First-principles data

Ge₂P₃N [P2₁, monoclinic] | optB88-vdW (remark: doubtful: the cell and its end members may not have kept one structure) | energy of mixing from GeN2 and GeP2 in the Pa-3 structure 85.05 meV/atom